Simulation summary

With r2SCAN+rVV10, we obtain for a 6-atom Sn cluster on bare β-Si$_3$N$_4$(0001) (minimum-energy piled-up or vertical arrangement) (remark: the surface is metastable, as it has a lower form) a minimum Sn-Sn interatomic distance in the cluster of 2.93 Å, a shortest distance to a surface N atom of 2.16 Å, a cluster net charge from Bader analysis of 3.20 e, a μ$_{spin}$(cluster), Hirshfeld of 0.1 μ_B and an adhesion energy from a single-point free-cluster reference at the supported geometry (positive if bound) of 15.69 eV.
Calculations on a 4-atom Sn cluster on W(110), with half a layer of O in threefold hollows (2×1) (lowest flat-lying form) with r2SCAN+rVV10 (remark: the flat form isn't level) yield a minimum Sn-Sn interatomic distance in the cluster of 2.96 Å, a shortest distance to a surface O atom of 2.15 Å, a cluster net charge from Bader analysis of 1.03 e, a μ$_{spin}$(cluster), Hirshfeld of 0.0 μ_B and an adhesion energy from a single-point free-cluster reference at the supported geometry (positive if bound) of 7.64 eV.
Calculations on Sn2 adsorbed on single-layer 1T-PtSe$_2$ (minimum-energy piled-up or vertical arrangement) with r2SCAN+rVV10 yield a minimum Sn-Sn interatomic distance in the cluster of 2.77 Å, a shortest distance to a surface Se atom of 2.85 Å, a cluster net charge from Bader analysis of 0.53 e, a μ$_{spin}$(cluster), Hirshfeld of 1.7 μ_B and an adhesion energy from a single-point free-cluster reference at the supported geometry (positive if bound) of 0.91 eV.